DFT results

| Crystal | Space group | Case | Theory | Remark | Result |
|---|---|---|---|---|---|
| amorphous mixed oxide of indium, gallium and zinc in the atomic proportions 4:1:1 | - | O atom (neighbours Ga at 1.79 Å (which has 4 O), In at 2.08 Å (5 O), In at 2.17 Å (6 O); 2.7 Å from the defect) at an O vacancy holding one H (charge +1; as H on metal; the missing O was bonded to 2 In and 1 Ga; nearest metals In at 2.0 Å, In at 2.2 Å, Ga at 2.9 Å, In at 3.3 Å and In at 3.9 Å) | LAK ΔSCF on r²SCAN geometries | not checked against measurements; a learned potential made the glass; includes a lasting rearrangement of the glass; without the cell's charged background, about 0.2 eV higher per unit of positive charge | O 1s core-level shift (CLS) from the mean O binding energy in the pristine film 0.26 eV |
| atomic F on F-precovered Mo(110) (10.7 F/nm²) | - | 1.12 nm² of surface per periodic cell | rev-vdW-DF2 | the layer rearranges into a higher form than its reference, and a lower one may exist; the layer has a lower arrangement that the search missed | net Bader charge of the adsorbate -0.69 e; adsorption-induced work function shift Δφ 0.21 eV; maximum harmonic vibrational wavenumber of the adsorbate 378 cm^-1 |
| NH2/H-terminated Si(100)-(2×1) (one of each per dimer, all NH2 on the same side of the dimer row) | - | O atom (in C5H8O2; bonded to H and C; accepting an H bond from N, donating an H bond to O) of reacted acetylacetone (enol) (inserted into a surface Si-Si bond), coverage 0.85 × 10¹⁴ cm⁻² | r²SCAN+rVV10 | other products may be lower | d(O–H) 0.98 Å; d(O–C) 1.36 Å; H···A hydrogen-bond length (accepted from N) 2.08 Å; H-to-acceptor separation in the H bond donated to oxygen 1.78 Å; z coordinate relative to the highest non-hydrogen atom of the slab without adsorbate 1.7 Å |
| amorphous oxide of In and Ga in the atomic ratio 1:1 | - | O atom (bonded to 2 In and 1 Ga; 3.74 Å from the defect) at interstitial H (charge -1; as H on metal; nearest metals Ga at 1.7 Å, In at 2.0 Å, Ga at 3.3 Å, In at 3.3 Å and In at 3.4 Å) | LAK on r²SCAN geometries | such values missed their lab check; a learned potential made the glass; usually not the lowest form at this charge | nuclear quadrupole coupling constant C_Q of ¹⁷O 3.47 MHz |
| bare W(110) as against amorphous SiO2 with 4.1 × 10¹⁴ OH/cm² | - | initial uptake of tricarbonyl(trimethylenemethane)ruthenium after the inhibitor acetylacetone (enol) (100 Pa; a full layer wherever it stays), gas-phase precursor at a pressure of 10 Pa | transition-state theory on optB88-vdW//r²SCAN+rVV10 (no better than guessing on published processes) | r2SCAN+rVV10 missed its lab check on sticking probabilities; first steps on ideal surfaces, not a film's selectivity; one patch of a glass that a learned potential made; the limits are for a further step that takes 1 s or no time; the reference surface relaxed to a lower form; the slab has a lower form; this approach missed its lab check on selectivity; uptake on W(110) is rough | minimum log10 ratio of the uptake rate on W(110) to that on SiO2 at 250 °C -23.4; minimum log10 ratio of the uptake rate on W(110) to that on SiO2 at 350 °C -20.0; upper bound of log_10(r_W(110)/r_SiO2), r = uptake rate, at 250 °C -21.2; upper bound of log_10(r_W(110)/r_SiO2), r = uptake rate, at 350 °C -16.1 |
| amorphous Al2O3 surface with an OH density of 7.2 nm⁻² | - | reaction O-[C4H12NSi]* + AlMe3 → O-AlMe2* + [C4H12NSi]Me (AlMe3 = trimethylaluminium) at a full inhibitor layer of bis(dimethylamino)dimethylsilane (bound by SiMe2(NMe2)2 + H* → SiC4H12N* + C2H7N; 1.8 per nm²), cell footprint 1.11 nm² | rev-vdW-DF2//r²SCAN+rVV10 | not checked against measurements; one patch of a glass that a learned potential made; the slab has a lower form | ΔE_r for forming the adsorbed products from the non-interacting reactants -0.54 eV; net reaction energy with reactants and products at infinite separation -0.06 eV |
| bare W(110) | - | reaction Ru(acac)2(CO)2 → C12H13O6Ru* + H* (by C-H scission; Ru(acac)2(CO)2 = bis(acetylacetonato)dicarbonylruthenium), 1.48 nm² cell | r²SCAN+rVV10 | this method missed its lab check on barriers; a lower path may exist; crowded by its periodic images; the adsorbed molecule has a nearly broken bond | activation energy from the adsorbed state 1.59 eV |
| amorphous Si3N4 with 4.3×10¹⁴ cm⁻² NH2 and 4.3×10¹⁴ cm⁻² NH | - | reaction N-H* + Ru(EtCp)(NC4H4) → N-Ru(EtCp)* + pyrrole (Ru(EtCp)(NC4H4) = (ethylcyclopentadienyl)(pyrrolyl)ruthenium) at a full inhibitor layer of acetylacetone (enol) (bound by Hacac + NH2* → C5H7O2* + NH3; 3.4 per nm²), less one molecule per cell,, supercell area 1.16 nm², p_gas = 10 Pa | transition-state theory on HSE06-D3(BJ)//r²SCAN+rVV10 | not checked against measurements; its edge-sharing tetrahedra may be unusually reactive; one patch of a glass that a learned potential made; the slab has a lower form; with estimated vibrations | log10(net TOF / s⁻¹) at 150 °C, without competing reactions -23.8; log10(net TOF / s⁻¹) at 250 °C, without competing reactions -19.6; log10(net TOF / s⁻¹) at 350 °C, without competing reactions -16.7 |
| bare Cu(111) surface | - | Cl atom (bonded to Hf) of intact adsorbed HfCp2Cl2, coverage 1.14 × 10¹⁴ cm⁻² | RPBE ΔSCF on r²SCAN+rVV10 geometries | its lab check passed, but had no case like this; the hole is probably overscreened in this small cell; a charge-transfer final state, so the main line may lie higher | Fermi-referenced Cl 2p3/2 XPS binding energy calibrated to a single measured peak 199.09 eV |
| the aqueous cleavage of the In-N bond of [In(OH)3-NH2]⁻ (a cluster model of InN in an alkali) by HF | - | 3 further explicit waters, etchant at 1 mol/L, a path on which the metal first binds the new group | DLPNO-CCSD(T)/CBS//B3LYP-D4 plus ωB97M-V/SMD solvation | this method missed its lab check; includes the metal's uptake of water; the metal may hold too few waters | Gibbs energy change ΔG for forming the prereaction complex from the separated reactants at 25 °C -80.2 kJ mol⁻¹; free energy of the In–F bond-forming transition state TS1 relative to the isolated reactants at 25 °C -53.4 kJ mol⁻¹; G(intermediate) − G(separated reactants) at 25 °C (bond intact, new non-aqua ligand on the metal) -93.8 kJ mol⁻¹; ΔG(isolated reactants → transition state 2) for cleavage of the In–N bond at 25 °C -57.7 kJ mol⁻¹; Gibbs free energy of the product complex relative to the separated reactants at 25 °C -56.7 kJ mol⁻¹ |
| gas-phase dissociative ionization e⁻ + 1,3-C4F6 → CF2CFCCF2 + F⁺ + 2 e⁻ | - | parent molecule: hexafluoro-1,3-butadiene | B2GP-PLYP-D3(BJ)//ωB97X-D3(BJ) | this method's mean absolute error is over its lab check's limit | E_th (thermochemical, 0 K) 21.95 eV |
| ZrO2:Sc (Pca2₁, 6.25% cation-site substitution, 1.56% of O sites vacant for charge balance) | - | (111) thin film, in-plane biaxial strain +2%, one Zr30Sc2O63 quasirandom supercell, homogeneous ferroelectric switching along the polar/spacer layer-exchange path | HSE06 on r²SCAN+rVV10 geometries | not checked against measurements | polarization reversal barrier 16.9 meV per formula unit |
| ZrO2/SiO2 on Si(001) | - | O atom (bonded to 2 Si at 1.61 to 1.64 Å with an angle of 125°; 2.3 Å into the amorphous SiO2 from the SiO2/ZrO2 interface nearest the channel's lower face) in a stack | r²SCAN ΔSCF on HSE06 geometries | atoms' shifts narrowly missed their lab check; one small model of the interface | O 1s XPS chemical shift referenced to the mean line in the interior of the amorphous SiO2 above the channel -0.23 eV |
| amorphous mixed oxide of indium, gallium and zinc in the atomic proportions 4:2:3 | - | metal with a share of the trapped electrons at interstitial H (charge -1; with two electrons trapped on metals) | LAK ΔSCF on r²SCAN geometries | not checked against measurements; a learned potential made the glass; without the cell's charged background, about 0.2 eV higher per unit of positive charge; most sites may ionize in a larger cell; some sites include a lasting rearrangement of the glass; most sites are probably less stable than at charge +1 | ΔE_B(Zn 2p) relative to the Zn average in the defect-free film (mean of 5 sites where the atom is Zn) -0.15 eV; lower end of the range of Zn 2p binding-energy shifts ΔE_b at 5 Zn sites (zero at the Zn mean of the film without defects) -0.48 eV; shift in Zn 2p core-electron binding energy (ΔCEBE) from the Zn average of the film without defects, maximum of 5 zinc sites 0.32 eV |
| cubic elemental tantalum | Im-3m | free-standing 0.7 nm thick (110) film, 3 layers of atoms, upper face decorated with ordered nitrogen adatoms (6.5 nm⁻²), J ∥ [001], T = 300 K | PBEsol on rescaled r²SCAN geometries | not checked against measurements | ballistic conductance normalised to width 9.56 G₀/nm; ballistic electrical conductance divided by cross-section area 1.06 ×10¹⁵ S/m²; ballistic conductance per unit area relative to bulk 0.575; conductivity relative to bulk at the same constant relaxation time 0.429; ballistic conductance relative to the clean film along the same crystal direction 0.558 |
| HfO2:Sc (Pca2₁, 12.5% cation-site substitution, 3.12% of O sites vacant for charge balance) | - | coherently strained (111) film, +2% biaxial, disorder represented by one Hf28Sc4O62 quasirandom cell, single ferroelectric domain, 1-axis long, 3-axis parallel to the fluorite-referenced polarization | r2SCAN meta-GGA | not checked against measurements | piezoelectric modulus d33,f of a laterally clamped film along the surface normal 0.19 pm/V |